First-principles data

V_Ge near the HfO₂/Ge(001) interface (on the Ge side, 4.7 Å from interface 1 (HfO₂ on the top (001) face of Ge), site with 4 Ge nearest neighbors) was studied in TASK (remark: one site in one model; not converged with the cell's size; the same calculation in HSE06 missed its lab check), where its effective U for charge state 0 equals 1.14 eV, its effective U for charge state -1 equals -0.19 eV, its effective U for charge state -2 equals 0.56 eV and its effective U for charge state -3 equals 0.32 eV. interstitial H near the interfaces of ZrO₂ over SiO₂ on Si(001) (d = 0.4 Å into a-ZrO₂ from the first SiO₂/ZrO₂ interface (interface 2), 1×O in the +1 state, 2×Zr in the -1 state) was studied in HISS (remark: one site in one model; includes a wider rearrangement of the stack; the H stays a proton, with its electrons on the stack's own atoms; its depth differs with its charge; the same calculation in HSE06 missed its lab check), where its effective U for charge state 0 equals -2.22 eV. Within DFT-r2SCAN, interstitial hydrogen near the GeO₂/Ge(111) heterointerface (2.9 Å into the Ge from interface 1, bonded to 1 Ge at charge +1, bonded to 1 Ge at charge -1) (remark: one site in one model; its depth differs with its charge; the same calculation in HSE06 missed its lab check) is found to have an effective U for charge state 0 of -0.05 eV. Within HISS, a vacant oxygen site near the boundary between the Al₂O₃ overlayer and arsenic-terminated GaAs(001) (4.0 Å deep in a-Al₂O₃ from interface 1 (top As-terminated (001) surface of GaAs), 3-fold Al-coordinated site) (remark: one site in one model; not converged with the cell's size; a lower structure may be missing; the same calculation in HSE06 missed its lab check) is found to have an effective U for charge state +1 of -1.07 eV. Within HISS, Zn on Hf's site near the interface of amorphous HfO2 on amorphous InGa3Zn2O8 (0.9 Å into the amorphous HfO2 from interface 2, at a site bonded to 6 O) (remark: one site in one model; includes a wider rearrangement of the stack; involves a charge at which the stack's own anions bond to each other; not converged with the cell's size; the same calculation in HSE06 missed its lab check) is found to have an effective U for charge state +1 of -0.92 eV and an effective U for charge state 0 of 1.97 eV. Within HISS, interstitial carbon near the 4H-SiC(1-100)/SiO₂ interface (6.2 Å into 4H-SiC from interface 2, bonded to 1 C + 2 Si at charge +2 and to 4 Si at charge -2) (remark: one site in one model; its depth differs with its charge; the same calculation in HSE06 missed its lab check) is found to have an effective U for charge state 0 of 1.10 eV. O_i near the a-HfO₂/a-InGaZnO₄ interface (0.7 Å into amorphous InGaZnO₄ from interface 1, bonded to 1 In + 1 O at charge +1 and to 1 Ga + 1 In + 1 Zn at charge -2) was studied in DFT-HSE06 (remark: one site in one model; the defect moves or rebonds away from this site; its depth differs with its charge; this method missed its lab check), where its effective U for charge state 0 equals 1.35 eV. Within HISS, an In vacancy near the interface of HfO2 on In-terminated InAs(001) (1.0 Å into the InAs from interface 2, the lower cation-terminated (001) face of InAs against HfO2, at a site bonded to 2 As + 2 O) (remark: one site in one model; the defect moves or rebonds away from this site; includes a wider rearrangement of the stack; the same calculation in HSE06 missed its lab check) is found to have an effective U for charge state -1 of 0.80 eV and an effective U for charge state -2 of -0.88 eV. an In vacancy near the interface of Al2O3 on cation-terminated In0.5Ga0.5As(001) (9.3 Å into the In0.5Ga0.5As from interface 2, the lower cation-terminated (001) face of In0.5Ga0.5As against Al2O3, at a site bonded to 4 As) was studied in DFT-r2SCAN (remark: one site in one model; the same calculation in HSE06 missed its lab check), where its effective U for charge state -2 equals 0.28 eV. Within TASK, an O vacancy near the interface of Al2O3/SiO2 on Si(001) (1.4 Å into the amorphous SiO2 from interface 4, the lower (001) face of Si against SiO2, at a site bonded to 2 Si) (remark: one site in one model; includes a wider rearrangement of the stack; the same calculation in HSE06 missed its lab check) is found to have an effective U for charge state +1 of -1.49 eV. interstitial carbon near the 4H-SiC(0001)/Al₂O₃ interface (1.0 Å into the amorphous Al2O3 from interface 1, the Si face, (0001), of 4H-SiC against Al2O3, bonded to 1 O + 1 Si at charge +2, bonded to 1 Al + 1 H + 1 O + 1 Si at charge -2) was studied in TASK (remark: one site in one model; includes a wider rearrangement of the stack; the defect moves or rebonds away from this site; not converged with the cell's size; the same calculation in HSE06 missed its lab check), where its effective U for charge state -1 equals 0.37 eV. Within DFT-r2SCAN, interstitial O near the interface of Al2O3 on GaN(0001) (2.9 Å into the amorphous Al2O3 from interface 2, the N face, (000-1), of GaN against Al2O3, bonded to 2 Al + 1 O at charge 0, bonded to 4 Al at charge -2) (remark: one site in one model; its depth differs with its charge; the same calculation in HSE06 missed its lab check) is found to have an effective U for charge state -1 of -0.12 eV. Within HISS, near-interface In_Hf in an a-HfO₂/a-In₃GaZn₂O₈ stack (5.6 Å deep in the a-HfO₂ layer measured from interface 2, bonded to 6 O) (remark: one site in one model; involves a charge at which the stack's own anions bond to each other; the same calculation in HSE06 missed its lab check) is found to have an effective U for charge state 0 of -0.24 eV. interstitial O near the interface of orthorhombic Hf0.5Zr0.5O2(100) on amorphous SiO2 (1.6 Å into the orthorhombic Hf0.5Zr0.5O2 from interface 2, bonded to 2 Hf + 1 O + 1 Zr at charge +2, bonded to 1 Hf + 2 Zr at charge -2) was studied in TASK (remark: one site in one model; includes a wider rearrangement of the stack; the defect moves or rebonds away from this site; the same calculation in HSE06 missed its lab check), where its effective U for charge state 0 equals 1.99 eV and its effective U for charge state -1 equals -1.54 eV. Within DFT-r2SCAN, O_i near the a-Al₂O₃/a-SiO₂ interface (layer: amorphous Al₂O₃, distance from interface 1: 2.0 Å, bonded atoms: 1 Al + 1 O (charge +1), 3 Al (charge -2)) (remark: one site in one model; includes a wider rearrangement of the stack; not converged with the cell's size; its depth differs with its charge; the same calculation in HSE06 missed its lab check) is found to have an effective U for charge state 0 of 0.73 eV and an effective U for charge state -1 of 0.28 eV. O_i defect in amorphous In-Zn oxide, cation ratio In:Zn = 1:3 (at the position where it settles into a peroxide moiety at charge 0, one O threefold coordinated by Zn at 1.98, 2.04 and 2.42 Å, the other twofold at 1.98 and 2.04 Å) was studied in HSE06 (relaxed in HSE06) (remark: a learned potential made the glass; not checked against measurements, and a related check on crystals missed; one site in one model; includes a lasting rearrangement of the glass), where its correlation energy U equals -0.99 eV. missing O atom near the interface of amorphous La₂O₃ with amorphous SiO₂ (4.0 Å deep in the a-La₂O₃ layer measured from interface 2, bonded to 4 La) was studied in DFT-r2SCAN (remark: one site in one model; the defect moves or rebonds away from this site; not converged with the cell's size; a lower structure may be missing; the same calculation in HSE06 missed its lab check), where its effective U for charge state +1 equals 0.75 eV. Within DFT-r2SCAN, interstitial H near the interface of SiO₂ with GaN of either polarity (in GaN, 4.8 Å from interface 2 on its N face (000-1) facing SiO₂, relaxed with 1 N bond(s) at charge +1 and 3 Ga bond(s) at charge -1) (remark: one site in one model; the same calculation in HSE06 missed its lab check) is found to have an effective U for charge state 0 of -1.55 eV. Within TASK, interstitial oxygen near the Si₂N₂O/Si(001) heterointerface (0.3 Å into the Si from interface 2, bonded to 2 Si at charge 0, bonded to 2 Si at charge -2) (remark: one site in one model; its rebonding leaves an atom further out short of a bond; the defect moves or rebonds away from this site; the same calculation in HSE06 missed its lab check) is found to have an effective U for charge state -1 of -2.09 eV. V_Ge near the SiO₂/Ge(001) interface (0.8 Å into the Ge from interface 1, at a site bonded to 2 Ge + 2 O) was studied in HISS (remark: one site in one model; includes a wider rearrangement of the stack; the carrier is trapped on other atoms nearby; not converged with the cell's size; the same calculation in HSE06 missed its lab check), where its effective U for charge state 0 equals 0.50 eV. Within HISS, a missing oxygen atom near the interface of o-Hf₀.₅Zr₀.₅O₂(100) on a-Al₂O₃ (distance from interface 2 into o-Hf₀.₅Zr₀.₅O₂: 2.8 Å, site bonded to 2 hafnium and 2 zirconium atoms) (remark: one site in one model; the same calculation in HSE06 missed its lab check) is found to have an effective U for charge state +1 of 0.14 eV, an effective U for charge state 0 of 1.34 eV and an effective U for charge state -1 of 0.33 eV. C on Hf's site near the interface of monoclinic HfO2(001) on amorphous SiO2 (in monoclinic HfO₂, 0.4 Å from interface 2, at a 7-O coordinated site) was studied in HISS (remark: one site in one model; includes a wider rearrangement of the stack; the same calculation in HSE06 missed its lab check), where its effective U for charge state 0 equals 4.63 eV. interstitially incorporated H close to where an amorphous HfO₂ film meets a single layer of WS₂ (0.4 Å deep on the ML WS₂ side of interface 1, +1 charge state bonded to 1 O, -1 charge state bonded to 1 Hf) was studied in HISS (remark: one site in one model; its depth differs with its charge; the same calculation in HSE06 missed its lab check), where its effective U for charge state 0 equals -3.62 eV. Within HSE06 (relaxed in HSE06), molecular O₂ trapped interstitially in an amorphous In/Ga/Zn oxide, In:Ga:Zn = 1:3:2 (mean over sites beside voids) (remark: a learned potential made the glass; not checked against measurements, and a related check on crystals missed) is found to have a correlation energy U of 0.14 eV. Within DFT-r2SCAN, C_i near the a-HfO₂/a-InGaZn₄O₇ interface (4.3 Å into the amorphous HfO2 from interface 1, bonded to 3 O at charge +4, bonded to 1 Hf + 2 O at charge +2) (remark: one site in one model; includes a wider rearrangement of the stack; not converged with the cell's size; the same calculation in HSE06 missed its lab check) is found to have an effective U for charge state +3 of -1.74 eV. near-interface N_O in an a-SiO₂/a-InGaZnO₄ stack (6.5 Å deep in the a-InGaZnO₄ layer measured from interface 1, bonded to 1 Ga, 1 In and 1 Zn) was studied in DFT-HSE06 (remark: one site in one model; includes a wider rearrangement of the stack; not converged with the cell's size; an unsure charge correction; its depth differs with its charge; this method missed its lab check), where its effective U for charge state +2 equals 0.21 eV. Within HSE06 (relaxed in HSE06), interstitial O in amorphous In-Zn oxide (In:Zn = 5:1) (at a site where it rests at charge 0 as a peroxide ion, with O bonded to In at 2.19 Å, In at 2.20 Å, In at 2.64 Å, and O bonded to In at 2.13 Å, In at 2.29 Å) (remark: a learned potential made the glass; not checked against measurements, and a related check on crystals missed; one site in one model; includes a lasting rearrangement of the glass; a lower form of another sort isn't counted) is found to have a correlation energy U of -0.81 eV. a Si vacancy near the interface of Al2O3 on Si(001) (8.6 Å into the Si from interface 1, the upper (001) face of Si against Al2O3, at a site bonded to 4 Si) was studied in DFT-r2SCAN (remark: one site in one model; a nearby site is lower; a lower state of another sort isn't counted; the defect moves or rebonds away from this site; the same calculation in HSE06 missed its lab check), where its effective U for charge state 0 equals 0.36 eV and its effective U for charge state -1 equals 0.41 eV. Within TASK, a vacant oxygen site near the boundary between the Al₂O₃ overlayer and indium-terminated InP(001) (0.1 Å into the amorphous Al2O3 from interface 1, the upper cation-terminated (001) face of InP against Al2O3, at a site bonded to 1 Al + 2 In) (remark: one site in one model; includes a wider rearrangement of the stack; a charge may be bound only by the small cell; the same calculation in HSE06 missed its lab check) is found to have an effective U for charge state -1 of 0.56 eV.